Relaxed structures from a DFT study of Ge on Ti's site at the top of the slip by 1/3[-12-10] on (10-10) in Ti (P63/mmc)

They can include metastable forms and reference structures, such as a clean host or a free molecule. Learned potentials proposed many of the starting structures, and made any amorphous part.

A guest at one site (GeTi143, net moment 1.4 μB), relaxed in r2SCAN with the slip held:
144
Lattice="5.8718 -9.2776 0 5.8718 9.2776 0 0.4404 0 23.0666" pbc="T T T"
Ti 5.873 -5.797 0.771
Ti 2.935 -1.162 0.768
Ti 5.872 -1.157 0.777
Ti 8.807 -1.157 0.779
Ti 2.935 3.482 0.768
Ti 5.872 3.477 0.777
Ti 8.807 3.476 0.779
Ti 5.873 8.116 0.771
Ti 4.404 -3.481 1.642
Ti 7.339 -3.468 1.641
Ti 1.468 1.16 1.641
Ti 4.402 1.16 1.638
Ti 10.278 1.16 1.645
Ti 4.404 5.801 1.642
Ti 7.339 5.788 1.641
Ti 7.34 1.16 1.66
Ti 4.404 -5.805 3.315
Ti 7.34 -5.788 3.299
Ti 1.468 -1.17 3.299
Ti 4.403 -1.159 3.304
Ti 7.34 -1.157 3.338
Ti 10.276 -1.154 3.315
Ti 4.403 3.478 3.304
Ti 7.34 3.476 3.338
Ti 5.884 -8.118 4.207
Ti 2.944 -3.492 4.2
Ti 5.862 -3.468 4.206
Ti 8.816 -3.467 4.2
Ti 2.931 1.16 4.195
Ti 5.863 1.16 4.217
Ti 8.813 1.16 4.226
Ti 5.862 5.787 4.206
Ti 5.883 -5.793 5.827
Ti 2.933 -1.18 5.806
Ti 2.933 3.5 5.806
Ti 5.883 8.112 5.827
Ti 5.85 -1.151 5.867
Ti 8.821 -1.152 5.866
Ti 5.85 3.47 5.867
Ti 8.821 3.471 5.866
Ti 4.407 -3.455 6.804
Ti 7.333 -3.449 6.75
Ti 1.491 1.16 6.783
Ti 4.365 1.16 6.783
Ti 7.331 1.16 6.796
Ti 10.307 1.16 6.79
Ti 4.407 5.774 6.804
Ti 7.333 5.769 6.75
Ti 4.454 -5.808 8.34
Ti 7.351 -5.754 8.267
Ti 1.479 -1.204 8.267
Ti 10.326 -1.15 8.34
Ti 4.342 -1.115 8.398
Ti 7.34 -1.132 8.357
Ti 4.342 3.434 8.398
Ti 7.34 3.451 8.357
Ti 2.926 -3.467 9.345
Ti 8.798 -3.491 9.345
Ge 2.839 1.16 9.282
Ti 5.879 -3.436 9.395
Ti 8.851 1.16 9.431
Ti 5.879 5.755 9.395
Ti 5.913 -8.118 9.468
Ti 5.89 1.16 9.473
Ti 7.749 -5.851 10.904
Ti 1.877 -1.107 10.904
Ti 4.817 -5.789 10.979
Ti 7.769 -1.173 11.008
Ti 10.689 -1.169 10.979
Ti 7.769 3.493 11.008
Ti 4.914 -1.169 11.098
Ti 4.914 3.488 11.098
Ti 3.38 -3.461 12.025
Ti 9.252 -3.497 12.025
Ti 3.377 1.16 11.968
Ti 6.227 -8.118 12.127
Ti 6.342 -3.51 12.054
Ti 6.338 1.16 12.098
Ti 9.241 1.16 12.088
Ti 6.342 5.829 12.054
Ti 6.306 -5.789 13.619
Ti 6.336 -1.17 13.643
Ti 9.257 -1.171 13.607
Ti 3.35 -1.141 13.577
Ti 3.35 3.46 13.577
Ti 6.336 3.489 13.643
Ti 9.257 3.49 13.607
Ti 6.306 8.108 13.619
Ti 4.841 -3.461 14.533
Ti 1.911 1.16 14.527
Ti 4.824 1.16 14.515
Ti 4.841 5.78 14.533
Ti 7.794 -3.482 14.555
Ti 7.784 1.16 14.574
Ti 10.709 1.16 14.59
Ti 7.794 5.801 14.555
Ti 4.841 -5.785 16.184
Ti 7.782 -5.805 16.178
Ti 1.91 -1.153 16.178
Ti 4.836 -1.155 16.176
Ti 7.789 -1.164 16.195
Ti 10.713 -1.173 16.184
Ti 4.836 3.474 16.176
Ti 7.789 3.484 16.195
Ti 6.309 -8.118 17.078
Ti 3.377 -3.473 17.079
Ti 6.314 -3.477 17.066
Ti 9.249 -3.485 17.079
Ti 3.377 1.16 17.07
Ti 6.306 1.16 17.064
Ti 9.25 1.16 17.093
Ti 6.314 5.796 17.066
Ti 6.312 -5.795 18.744
Ti 3.375 -1.156 18.745
Ti 6.31 -1.158 18.743
Ti 3.375 3.476 18.745
Ti 6.31 3.477 18.743
Ti 6.312 8.115 18.744
Ti 9.251 -1.164 18.753
Ti 9.251 3.483 18.753
Ti 4.845 -3.477 19.616
Ti 7.78 -3.477 19.615
Ti 1.907 1.16 19.615
Ti 4.844 1.16 19.615
Ti 7.779 1.16 19.617
Ti 10.717 1.16 19.622
Ti 4.845 5.796 19.616
Ti 7.78 5.797 19.615
Ti 4.846 -5.797 21.299
Ti 7.78 -5.798 21.294
Ti 1.908 -1.16 21.294
Ti 4.844 -1.158 21.297
Ti 7.779 -1.16 21.298
Ti 10.718 -1.161 21.299
Ti 4.844 3.477 21.297
Ti 7.779 3.48 21.298
Ti 6.313 -8.118 22.161
Ti 3.377 -3.482 22.158
Ti 6.312 -3.477 22.159
Ti 9.248 -3.476 22.158
Ti 3.375 1.16 22.157
Ti 6.314 1.16 22.162
Ti 9.246 1.16 22.163
Ti 6.312 5.796 22.159

A guest at one site (GeTi143, net moment 1.2 μB), relaxed in r2SCAN with the slip held:
144
Lattice="5.8718 -9.2776 0 5.8718 9.2776 0 0.4404 0 23.0666" pbc="T T T"
Ti 5.867 -5.799 0.788
Ti 2.935 -1.159 0.779
Ti 5.873 -1.159 0.777
Ti 8.807 -1.16 0.779
Ti 2.94 3.479 0.786
Ti 5.867 3.479 0.787
Ti 8.813 3.479 0.786
Ti 5.873 8.117 0.777
Ti 7.339 -3.489 1.649
Ti 1.467 1.169 1.649
Ti 7.34 1.161 1.644
Ti 7.34 5.797 1.644
Ti 4.407 -3.475 1.656
Ti 4.402 1.157 1.656
Ti 10.279 1.156 1.656
Ti 4.402 5.801 1.656
Ti 4.403 -5.799 3.332
Ti 7.339 -5.799 3.346
Ti 1.467 -1.154 3.306
Ti 4.407 -1.16 3.339
Ti 7.339 -1.165 3.306
Ti 10.278 -1.159 3.339
Ti 4.402 3.479 3.333
Ti 7.339 3.479 3.324
Ti 5.88 -8.109 4.226
Ti 2.924 -3.476 4.204
Ti 5.88 -3.488 4.226
Ti 8.801 -3.485 4.22
Ti 2.929 1.166 4.22
Ti 5.882 1.161 4.205
Ti 8.795 1.156 4.204
Ti 5.882 5.797 4.205
Ti 5.9 -1.175 5.842
Ti 8.783 -1.186 5.841
Ti 2.911 -1.133 5.841
Ti 5.9 8.134 5.842
Ti 5.86 -5.799 5.899
Ti 2.947 3.479 5.894
Ti 5.876 3.479 5.875
Ti 8.797 3.479 5.856
Ti 4.364 -3.446 6.733
Ti 4.439 1.141 6.742
Ti 10.236 1.126 6.733
Ti 4.439 5.817 6.742
Ti 7.333 -3.519 6.833
Ti 1.461 1.199 6.833
Ti 7.352 1.158 6.776
Ti 7.352 5.801 6.776
Ti 4.465 -5.799 8.298
Ti 4.416 -1.167 8.338
Ti 7.348 -1.182 8.324
Ti 10.288 -1.152 8.338
Ti 1.476 -1.138 8.324
Ti 4.307 3.479 8.331
Ge 7.333 -5.799 8.373
Ti 7.341 3.479 8.377
Ti 8.8 -3.468 9.336
Ti 2.928 1.149 9.336
Ti 5.878 -8.097 9.365
Ti 2.973 -3.499 9.412
Ti 5.878 -3.5 9.365
Ti 5.836 1.193 9.361
Ti 8.845 1.179 9.412
Ti 5.836 5.766 9.361
Ti 4.793 -5.799 10.974
Ti 7.8 -5.799 11.003
Ti 4.833 -1.157 10.975
Ti 7.77 -1.176 10.991
Ti 10.705 -1.163 10.975
Ti 1.898 -1.143 10.991
Ti 4.88 3.479 11.027
Ti 7.819 3.479 11.062
Ti 6.298 -8.108 12.039
Ti 6.298 -3.489 12.039
Ti 9.246 -3.499 12.001
Ti 3.374 1.179 12.001
Ti 6.326 1.157 12.03
Ti 6.326 5.801 12.03
Ti 3.379 -3.464 12.067
Ti 9.251 1.144 12.067
Ti 6.306 -5.799 13.62
Ti 6.309 -1.161 13.598
Ti 9.245 -1.18 13.601
Ti 3.374 -1.14 13.601
Ti 3.376 3.479 13.616
Ti 6.32 3.479 13.633
Ti 9.26 3.479 13.63
Ti 6.309 8.119 13.598
Ti 7.779 -3.484 14.534
Ti 1.907 1.164 14.534
Ti 4.847 1.163 14.531
Ti 7.781 1.156 14.547
Ti 4.847 5.796 14.531
Ti 7.781 5.802 14.547
Ti 4.842 -3.473 14.55
Ti 10.714 1.153 14.55
Ti 4.846 -5.799 16.19
Ti 7.779 -5.799 16.182
Ti 1.907 -1.157 16.174
Ti 4.844 -1.154 16.178
Ti 7.778 -1.163 16.174
Ti 10.716 -1.165 16.178
Ti 4.843 3.479 16.183
Ti 7.784 3.479 16.191
Ti 6.314 -8.12 17.073
Ti 3.376 -3.477 17.076
Ti 6.314 -3.477 17.073
Ti 9.247 -3.479 17.066
Ti 3.375 1.159 17.066
Ti 6.312 1.161 17.07
Ti 9.248 1.158 17.076
Ti 6.312 5.797 17.07
Ti 6.312 -5.799 18.748
Ti 3.375 -1.156 18.744
Ti 6.313 -1.159 18.743
Ti 9.247 -1.163 18.744
Ti 3.377 3.479 18.744
Ti 6.312 3.479 18.749
Ti 6.313 8.117 18.743
Ti 9.249 3.479 18.751
Ti 4.844 -3.477 19.618
Ti 7.78 -3.481 19.619
Ti 1.908 1.162 19.619
Ti 4.844 1.159 19.616
Ti 7.78 1.16 19.618
Ti 10.716 1.158 19.618
Ti 4.844 5.799 19.616
Ti 7.78 5.798 19.618
Ti 4.846 -5.799 21.3
Ti 7.781 -5.799 21.309
Ti 1.908 -1.16 21.298
Ti 4.844 -1.159 21.299
Ti 7.78 -1.159 21.298
Ti 10.716 -1.16 21.299
Ti 4.842 3.479 21.3
Ti 7.78 3.479 21.306
Ti 6.312 -8.117 22.166
Ti 3.379 -3.479 22.165
Ti 6.312 -3.48 22.166
Ti 9.249 -3.479 22.166
Ti 3.377 1.16 22.166
Ti 6.31 1.161 22.164
Ti 9.25 1.16 22.165
Ti 6.31 5.797 22.164

A guest at one site (GeTi143, net moment 0.7 μB), relaxed in r2SCAN with the slip held:
144
Lattice="5.8718 -9.2776 0 5.8718 9.2776 0 0.4404 0 23.0666" pbc="T T T"
Ti 5.872 -5.793 0.767
Ti 2.935 -1.162 0.767
Ti 5.871 -1.156 0.79
Ti 8.809 -1.157 0.785
Ti 2.935 3.482 0.767
Ti 5.871 3.476 0.79
Ti 8.809 3.477 0.785
Ti 5.872 8.112 0.767
Ti 7.341 -3.465 1.641
Ti 1.467 1.16 1.636
Ti 7.341 5.785 1.641
Ti 4.401 -3.477 1.656
Ti 4.398 1.16 1.652
Ti 7.344 1.16 1.662
Ti 10.282 1.16 1.652
Ti 4.401 5.796 1.656
Ti 4.411 -5.8 3.328
Ti 7.34 -5.772 3.276
Ti 1.468 -1.186 3.276
Ti 4.393 -1.156 3.335
Ti 10.283 -1.158 3.328
Ti 7.343 -1.149 3.344
Ti 4.393 3.475 3.335
Ti 7.343 3.469 3.344
Ti 5.915 -8.118 4.213
Ti 2.938 -3.467 4.221
Ti 5.864 -3.484 4.209
Ti 8.81 -3.491 4.221
Ti 2.896 1.16 4.212
Ti 5.852 1.16 4.218
Ti 8.835 1.16 4.232
Ti 5.864 5.804 4.209
Ti 5.905 -5.827 5.859
Ti 5.852 -1.152 5.853
Ti 8.834 -1.158 5.862
Ti 2.896 -1.126 5.886
Ti 2.896 3.446 5.886
Ti 5.852 3.472 5.853
Ti 8.834 3.478 5.862
Ti 5.905 8.146 5.859
Ge 1.462 1.16 6.719
Ti 4.414 -3.465 6.761
Ti 7.321 -3.491 6.754
Ti 4.372 1.16 6.822
Ti 7.335 1.16 6.771
Ti 10.336 1.16 6.847
Ti 4.414 5.784 6.761
Ti 7.321 5.81 6.754
Ti 7.316 -5.817 8.261
Ti 7.342 -1.16 8.31
Ti 1.444 -1.141 8.261
Ti 7.342 3.479 8.31
Ti 4.36 -5.745 8.394
Ti 4.469 -1.177 8.425
Ti 10.231 -1.213 8.394
Ti 4.469 3.497 8.425
Ti 2.877 1.16 9.214
Ti 5.893 -8.118 9.343
Ti 8.766 -3.517 9.304
Ti 2.894 -3.442 9.304
Ti 8.81 1.16 9.346
Ti 5.912 -3.49 9.456
Ti 5.91 1.16 9.455
Ti 5.912 5.809 9.456
Ti 7.759 -5.836 10.889
Ti 7.751 -1.177 10.942
Ti 1.887 -1.122 10.889
Ti 7.751 3.496 10.942
Ti 4.855 -5.806 11.058
Ti 4.884 -1.157 11.105
Ti 10.727 -1.152 11.058
Ti 4.884 3.476 11.105
Ti 6.313 -8.118 12.033
Ti 3.362 -3.469 11.991
Ti 9.234 -3.489 11.991
Ti 3.375 1.16 11.973
Ti 9.213 1.16 12.031
Ti 6.331 -3.493 12.094
Ti 6.337 1.16 12.105
Ti 6.331 5.813 12.094
Ti 6.326 -5.809 13.622
Ti 3.358 -1.154 13.597
Ti 6.333 -1.161 13.644
Ti 9.231 -1.168 13.599
Ti 3.358 3.473 13.597
Ti 6.333 3.48 13.644
Ti 9.231 3.487 13.599
Ti 6.326 8.129 13.622
Ti 4.841 -3.476 14.528
Ti 1.915 1.16 14.533
Ti 4.838 1.16 14.529
Ti 10.708 1.16 14.52
Ti 4.841 5.795 14.528
Ti 7.784 -3.485 14.553
Ti 7.787 1.16 14.573
Ti 7.784 5.804 14.553
Ti 4.839 -5.799 16.17
Ti 7.784 -5.804 16.185
Ti 1.912 -1.155 16.185
Ti 4.84 -1.159 16.177
Ti 7.786 -1.165 16.198
Ti 10.71 -1.159 16.17
Ti 4.84 3.478 16.177
Ti 7.786 3.484 16.198
Ti 6.308 -8.118 17.061
Ti 3.381 -3.477 17.075
Ti 6.308 -3.481 17.067
Ti 9.252 -3.481 17.075
Ti 3.379 1.16 17.074
Ti 6.31 1.16 17.069
Ti 9.251 1.16 17.082
Ti 6.308 5.8 17.067
Ti 6.31 -5.8 18.741
Ti 3.377 -1.159 18.747
Ti 6.31 -1.16 18.746
Ti 9.252 -1.161 18.749
Ti 3.377 3.478 18.747
Ti 6.31 3.479 18.746
Ti 9.252 3.481 18.749
Ti 6.31 8.119 18.741
Ti 4.845 -3.478 19.618
Ti 7.779 -3.476 19.614
Ti 1.907 1.16 19.614
Ti 4.846 1.16 19.618
Ti 7.781 1.16 19.619
Ti 10.716 1.16 19.619
Ti 4.845 5.797 19.618
Ti 7.779 5.795 19.614
Ti 4.846 -5.799 21.298
Ti 7.779 -5.795 21.295
Ti 1.907 -1.163 21.295
Ti 4.845 -1.158 21.3
Ti 7.78 -1.158 21.304
Ti 10.717 -1.159 21.298
Ti 4.845 3.478 21.3
Ti 7.78 3.478 21.304
Ti 6.314 -8.118 22.162
Ti 3.378 -3.484 22.162
Ti 6.31 -3.473 22.163
Ti 9.25 -3.475 22.162
Ti 3.375 1.16 22.158
Ti 6.312 1.16 22.173
Ti 9.25 1.16 22.171
Ti 6.31 5.792 22.163

A guest at one site (GeTi143), relaxed in r2SCAN with the slip held:
144
Lattice="5.8718 -9.2776 0 5.8718 9.2776 0 0.4404 0 23.0666" pbc="T T T"
Ti 5.919 -5.799 0.741
Ti 5.824 3.479 0.74
Ti 2.936 -1.155 0.767
Ti 5.872 -1.16 0.79
Ti 8.808 -1.165 0.767
Ge 2.935 3.479 0.787
Ti 8.808 3.479 0.767
Ti 5.872 8.118 0.79
Ti 4.423 -3.484 1.635
Ti 7.385 -3.5 1.614
Ti 1.513 1.18 1.614
Ti 4.359 1.18 1.614
Ti 7.32 1.164 1.635
Ti 10.295 1.164 1.635
Ti 4.359 5.779 1.614
Ti 7.32 5.794 1.635
Ti 4.418 -5.799 3.301
Ti 7.39 -5.799 3.289
Ti 1.47 -1.151 3.303
Ti 4.402 -1.152 3.303
Ti 7.342 -1.168 3.303
Ti 10.274 -1.168 3.303
Ti 4.352 3.479 3.288
Ti 7.326 3.479 3.3
Ti 5.883 -8.114 4.182
Ti 2.936 -3.485 4.182
Ti 5.883 -3.483 4.182
Ti 5.861 1.163 4.181
Ti 8.808 1.165 4.182
Ti 5.861 5.795 4.181
Ti 8.808 -3.458 4.261
Ti 2.936 1.138 4.261
Ti 5.887 -5.799 5.829
Ti 2.936 -1.175 5.847
Ti 5.872 -1.161 5.826
Ti 8.808 -1.144 5.847
Ti 5.856 3.479 5.824
Ti 8.807 3.479 5.821
Ti 5.872 8.119 5.826
Ti 2.936 3.479 5.851
Ti 4.407 -3.485 6.756
Ti 7.34 -3.474 6.786
Ti 1.468 1.155 6.786
Ti 4.405 1.153 6.786
Ti 7.336 1.164 6.755
Ti 10.278 1.166 6.756
Ti 4.405 5.805 6.786
Ti 7.336 5.794 6.755
Ti 4.405 -5.799 8.331
Ti 7.338 -5.799 8.344
Ti 1.465 -1.166 8.337
Ti 4.407 -1.169 8.339
Ti 7.336 -1.153 8.337
Ti 10.279 -1.151 8.339
Ti 4.407 3.479 8.338
Ti 7.336 3.479 8.32
Ti 5.868 -8.117 9.386
Ti 2.932 -3.483 9.369
Ti 5.868 -3.48 9.386
Ti 8.81 -3.476 9.39
Ti 2.938 1.156 9.39
Ti 5.877 1.16 9.39
Ti 8.804 1.164 9.369
Ti 5.877 5.798 9.39
Ti 4.847 -5.799 11.008
Ti 7.785 -5.799 11.015
Ti 1.908 -1.164 11.005
Ti 4.844 -1.162 11.008
Ti 7.78 -1.155 11.005
Ti 10.716 -1.158 11.008
Ti 4.842 3.479 11.008
Ti 7.775 3.479 10.992
Ti 3.376 -3.482 12.044
Ti 9.247 1.163 12.044
Ti 6.315 -8.118 12.053
Ti 6.315 -3.479 12.053
Ti 9.248 -3.479 12.056
Ti 3.377 1.16 12.056
Ti 6.31 1.16 12.056
Ti 6.31 5.798 12.056
Ti 6.314 -5.799 13.624
Ti 3.376 -1.162 13.619
Ti 6.312 -1.16 13.623
Ti 9.248 -1.157 13.619
Ti 3.377 3.479 13.629
Ti 6.311 3.479 13.622
Ti 9.246 3.479 13.621
Ti 6.312 8.119 13.623
Ti 4.846 -3.48 14.551
Ti 7.78 -3.479 14.557
Ti 1.909 1.16 14.557
Ti 4.844 1.16 14.558
Ti 7.779 1.16 14.552
Ti 10.717 1.161 14.551
Ti 4.844 5.799 14.558
Ti 7.779 5.799 14.552
Ti 4.847 -5.799 16.196
Ti 7.779 -5.799 16.199
Ti 1.91 -1.161 16.192
Ti 4.842 -1.162 16.191
Ti 7.782 -1.158 16.192
Ti 10.714 -1.158 16.191
Ti 4.847 3.479 16.199
Ti 7.776 3.479 16.196
Ti 6.317 -8.121 17.084
Ti 3.376 -3.48 17.075
Ti 6.317 -3.476 17.084
Ti 9.248 -3.488 17.083
Ti 3.376 1.168 17.083
Ti 6.308 1.156 17.085
Ti 9.248 1.16 17.075
Ti 6.308 5.802 17.085
Ti 3.376 -1.151 18.743
Ti 9.248 -1.169 18.743
Ti 6.312 -5.799 18.759
Ti 6.312 -1.16 18.769
Ti 3.376 3.479 18.777
Ti 6.313 3.479 18.759
Ti 9.248 3.479 18.754
Ti 6.312 8.118 18.769
Ti 4.836 -3.472 19.611
Ti 7.786 -3.491 19.638
Ti 1.914 1.172 19.638
Ti 4.839 1.172 19.638
Ti 7.788 1.153 19.611
Ti 10.708 1.153 19.611
Ti 4.839 5.787 19.638
Ti 7.788 5.805 19.611
Ti 4.845 -5.799 21.296
Ti 7.801 -1.184 21.299
Ti 10.696 -1.184 21.299
Ti 1.929 -1.135 21.299
Ti 4.824 -1.135 21.299
Ti 7.779 3.479 21.296
Ti 7.774 -5.799 21.368
Ti 4.85 3.479 21.368
Ti 6.262 -8.148 22.135
Ti 3.376 -3.474 22.137
Ti 6.262 -3.449 22.135
Ti 6.362 1.13 22.134
Ti 9.248 1.154 22.137
Ti 6.362 5.829 22.134
Ti 9.248 -3.509 22.216
Ti 3.376 1.19 22.216

A guest at one site (GeTi143, net moment 0.1 μB), relaxed in r2SCAN with the slip held:
144
Lattice="5.8718 -9.2776 0 5.8718 9.2776 0 0.4404 0 23.0666" pbc="T T T"
Ti 5.923 -5.799 0.749
Ti 2.883 3.479 0.747
Ti 2.935 -1.152 0.761
Ti 5.873 -1.167 0.761
Ti 8.807 -1.167 0.761
Ti 5.857 3.479 0.756
Ti 8.822 3.479 0.756
Ti 5.873 8.125 0.761
Ti 4.415 -3.484 1.621
Ti 4.393 1.164 1.621
Ti 7.34 1.167 1.623
Ti 10.286 1.164 1.621
Ti 4.393 5.794 1.621
Ti 7.34 5.791 1.623
Ti 7.34 -3.453 1.694
Ti 1.468 1.134 1.694
Ti 4.413 -5.799 3.302
Ti 7.34 -5.799 3.32
Ti 1.468 -1.173 3.321
Ti 4.404 -1.16 3.3
Ti 10.276 -1.159 3.3
Ti 7.34 -1.146 3.321
Ti 4.394 3.479 3.301
Ti 7.34 3.479 3.297
Ti 5.872 -8.122 4.216
Ti 2.938 -3.483 4.191
Ti 5.872 -3.475 4.216
Ti 8.808 -3.475 4.215
Ti 2.936 1.155 4.215
Ti 5.869 1.164 4.19
Ti 8.81 1.164 4.191
Ti 5.869 5.795 4.19
Ti 5.873 -5.799 5.844
Ti 2.94 -1.167 5.84
Ti 5.868 -1.153 5.84
Ti 8.812 -1.153 5.84
Ti 2.935 3.479 5.843
Ti 5.868 3.479 5.827
Ti 8.81 3.479 5.83
Ti 5.868 8.111 5.84
Ti 4.404 -3.481 6.775
Ti 7.34 -3.475 6.778
Ti 1.468 1.156 6.778
Ti 4.404 1.16 6.775
Ti 7.339 1.163 6.764
Ti 10.276 1.161 6.775
Ti 4.404 5.799 6.775
Ti 7.339 5.796 6.764
Ti 4.4 -5.799 8.345
Ti 7.341 -5.799 8.345
Ti 1.469 -1.163 8.343
Ti 4.404 -1.16 8.343
Ti 7.34 -1.156 8.343
Ti 10.276 -1.159 8.343
Ti 4.407 3.479 8.338
Ti 7.337 3.479 8.336
Ti 5.872 -8.117 9.389
Ti 2.933 -3.48 9.384
Ti 5.872 -3.48 9.389
Ti 8.809 -3.48 9.391
Ti 2.938 1.161 9.391
Ti 5.873 1.16 9.386
Ti 8.805 1.16 9.384
Ti 5.873 5.799 9.386
Ti 4.848 -5.799 11.017
Ti 7.781 -5.799 11.018
Ti 1.908 -1.162 11.011
Ti 4.844 -1.159 11.012
Ti 7.78 -1.157 11.011
Ti 10.716 -1.16 11.012
Ti 4.841 3.479 11.008
Ti 7.78 3.479 11.01
Ti 6.313 -8.117 12.058
Ti 3.378 -3.48 12.051
Ti 6.313 -3.48 12.058
Ti 9.248 -3.48 12.06
Ti 3.376 1.161 12.06
Ti 6.31 1.161 12.053
Ti 9.25 1.16 12.051
Ti 6.31 5.798 12.053
Ti 6.312 -5.799 13.632
Ti 3.376 -1.161 13.624
Ti 6.313 -1.159 13.625
Ti 9.247 -1.158 13.624
Ti 3.378 3.479 13.631
Ti 6.308 3.479 13.628
Ti 9.251 3.479 13.629
Ti 6.313 8.117 13.625
Ti 7.78 1.159 14.547
Ti 7.78 5.799 14.547
Ti 4.848 -3.477 14.557
Ti 7.781 -3.487 14.557
Ti 1.909 1.168 14.557
Ti 4.84 1.157 14.558
Ti 10.72 1.158 14.557
Ti 4.84 5.801 14.558
Ti 4.843 -5.799 16.197
Ti 7.78 -5.799 16.216
Ti 1.908 -1.152 16.182
Ti 4.844 -1.16 16.207
Ti 7.78 -1.168 16.182
Ti 10.716 -1.16 16.207
Ti 4.845 3.479 16.197
Ti 7.78 3.479 16.191
Ti 6.317 -8.107 17.094
Ti 3.369 -3.473 17.068
Ti 6.317 -3.49 17.094
Ti 9.242 -3.49 17.095
Ti 3.371 1.17 17.095
Ti 6.32 1.153 17.069
Ti 9.241 1.153 17.068
Ti 6.32 5.805 17.069
Ti 6.332 -1.184 18.747
Ti 9.228 -1.183 18.747
Ti 3.356 -1.136 18.747
Ti 6.312 3.479 18.743
Ti 9.247 3.479 18.743
Ti 6.332 8.142 18.747
Ti 6.304 -5.799 18.814
Ti 3.385 3.479 18.814
Ti 4.795 -3.449 19.592
Ti 4.894 1.128 19.592
Ti 10.666 1.129 19.592
Ti 7.78 1.153 19.596
Ti 4.894 5.83 19.592
Ti 7.78 5.805 19.596
Ti 7.78 -3.51 19.67
Ti 1.909 1.191 19.67
Ti 4.889 -5.799 21.262
Ge 7.779 -5.799 21.305
Ti 1.909 -1.152 21.291
Ti 4.845 -1.16 21.315
Ti 7.78 -1.168 21.291
Ti 10.716 -1.159 21.315
Ti 4.799 3.479 21.261
Ti 7.78 3.479 21.288
Ti 6.356 -8.096 22.13
Ti 6.356 -3.501 22.13
Ti 9.204 -3.501 22.129
Ti 3.332 1.182 22.129
Ti 6.295 1.164 22.15
Ti 6.295 5.795 22.15
Ti 3.394 -3.483 22.15
Ti 9.266 1.163 22.15
